Calculated properties

compound & symmetry & method & remark & highest zone-center phonon frequency [cm-1] \\
\hline
CuMg & #221 & DFT (PBEsol) & without LO-TO splitting & 244 \\